DFT results

BEEF-vdW gives orthorhombic In3AsSSe2 (1 0 0) (No. 31) (6.2 Å film) (remark: doubtful: it includes the strain energy of another functional's geometry) a surface energy of 0.41 J/m².
MACE-MPA-0 (machine-learned potential) gives the (100) surface of Ni2InSn2 (Pmmn) (8.8 Å film) a surface energy of 0.58 J/m².
PBEsol gives tetragonal lanthanum iron iridium silicide LaFeIrSi2 (1 0 0) (No. 119) (8.1 Å film) a surface energy of 2.01 J/m².
HSE06 gives orthorhombic platinum indium antimonide Pt3In2Sb (0 1 0) (No. 63) (3.5 Å film) (remark: doubtful: it includes the strain energy of another functional's geometry) a surface energy of 0.78 J/m².
LDA gives the (110) surface of CaY2Au2CuIn3 (Amm2) (3.6 Å film) (remark: doubtful: it includes the strain energy of another functional's geometry) a surface energy of 1.38 J/m².
vdW-DF gives monoclinic BaCuBSe3 (0 0 1) (No. 12) (7.1 Å film) a surface energy of 0.25 J/m².
LDA predicts that the (010) surface of Sn5Se4 (P21/c) (5.7 Å film) (remark: doubtful: it includes the strain energy of another functional's geometry) has a surface energy of 0.53 J/m².
PET-OMAD-S (machine-learned potential) gives orthorhombic intermetallic Y2Ni3 (1 1 0) (No. 64) (6.6 Å film) a surface energy of 1.51 J/m².
HSE06 predicts that orthorhombic zinc tin nitride (0 1 0) (No. 33) (10.1 Å film) (remark: doubtful: it includes the strain energy of another functional's geometry) has a surface energy of 1.60 J/m².
mBEEF gives the (110) surface of Pb3Se2Te (P2/m) (11.4 Å film) (remark: doubtful: it includes the strain energy of another functional's geometry) a surface energy of 0.30 J/m².
MACE-MPA-0 (machine-learned potential) gives the (110) surface of VRuIrGa (F-43m) (4.2 Å film) a surface energy of 1.90 J/m².
TM predicts that the (100) surface of Pb3Sn2SeTe4 (Imm2) (8.9 Å film) (remark: doubtful: it includes the strain energy of another functional's geometry) has a surface energy of 0.34 J/m².